First-principles data

YMnRuGe2 (I-4m2), (001) surface, ending in half a plane of Y over Ge | r2SCAN meta-GGA | sphere-integrated magnetisation of the outermost manganese atoms: 3.35 μ_B
orthorhombic Mg<sub>2</sub>SeO<sub>3</sub>F<sub>2</sub> (No. 62), Sc replacing Mg, in the growth that favours it most | r²SCAN with HSE06 band edges (remark: further charges may be stable) | ΔE<sub>f</sub>(q = +1) with the Fermi energy at the VBM: -2.06 eV | ΔE<sub>f</sub>(q = 0) with the Fermi energy at the VBM: 2.25 eV | ΔE<sub>f</sub>(q = -1) with the Fermi energy at the VBM: 6.54 eV
wurtzite AlN (P63mc), Ca on Al's site next to Zr on Al's site | HSE06 hybrid DFT | E<sub>bind</sub> for Ca<sub>Al</sub><sup>+1</sup> + Zr<sub>Al</sub><sup>+1</sup> → (Ca<sub>Al</sub>-Zr<sub>Al</sub>)<sup>+2</sup> (positive means attraction): -0.11 eV | E<sub>bind</sub> for Ca<sub>Al</sub><sup>0</sup> + Zr<sub>Al</sub><sup>+1</sup> → (Ca<sub>Al</sub>-Zr<sub>Al</sub>)<sup>+1</sup> (positive means attraction): 0.22 eV | E<sub>bind</sub> for Ca<sub>Al</sub><sup>-1</sup> + Zr<sub>Al</sub><sup>+1</sup> → (Ca<sub>Al</sub>-Zr<sub>Al</sub>)<sup>0</sup> (positive means attraction): 0.61 eV | E<sub>bind</sub> for Ca<sub>Al</sub><sup>-1</sup> + Zr<sub>Al</sub><sup>0</sup> → (Ca<sub>Al</sub>-Zr<sub>Al</sub>)<sup>-1</sup> (positive means attraction): 0.11 eV
orthorhombic magnesium selenide (MgSe<sub>2</sub>) (No. 58), (0 0 1) slab, half a layer of MgSe<sub>2</sub> termination above MgSe<sub>2</sub>, from the bulk band edges | HSE06 hybrid DFT | ionization potential (IP): 5.81 eV
diamond-cubic C, B hopping between interstitial positions, singly positive | RPA+ on r²SCAN's orbitals | E<sub>mig</sub> for diffusion in three dimensions: 0.60 eV
monoclinic cerium niobium oxide (CeNbO<sub>4</sub>) (No. 15), (1 1 -1) slab, O termination above Nb, from the bulk band edges | r²SCAN+U | electron affinity: 4.31 eV
rhombohedral intermetallic Ho<sub>2</sub>Zn<sub>17</sub> (01-12) (No. 166), 3 Zn termination above 3 Zn and Ho | r2SCAN meta-GGA | work function φ: 4.20 eV
stillwellite-type LaSiBO<sub>5</sub> (No. 144), Mg replacing La, in the growth that favours it most | r²SCAN with HSE06 band edges (remark: further charges may be stable) | ΔE<sub>f</sub>(q = 0) with the Fermi energy at the VBM: 2.83 eV | ΔE<sub>f</sub>(q = -1) with the Fermi energy at the VBM: 4.48 eV
HfMn<sub>0.5</sub>Al<sub>1.5</sub> (No. 194), substitutionally disordered alloy | r2SCAN meta-GGA | mixing energy per atom (ΔE<sub>mix</sub>): -29.5 meV/atom | interaction parameter of mixing Ω<sub>mix</sub>: -0.236 eV per shared site | calculated density: 8.07 g/cm³ | volume in excess of the Vegard's law prediction: 0.8 %
trigonal tungsten iron phosphide (WFeP<sub>8</sub>) (No. 163), (0001) slab, half a layer of Fe termination above P | r2SCAN meta-GGA | work function φ: 4.45 eV
ScSbTe3 (Pnma), Sb on Sc's site, in the growth that favours it most | r²SCAN+rVV10 with HSE06 band edges (remark: further charges may be stable) | ΔE<sub>f</sub>(q = 0) with the Fermi energy at the VBM: 0.09 eV
Al7BN8 (Cm), Eu on Al's site, site 4b at 0.34 0.24 0.17 | r²SCAN with HSE06 band edges | acceptor ionization energy (0/−1): 2.80 eV | trap depth E<sub>c</sub> − E<sub>t</sub> (0/−1): 2.29 eV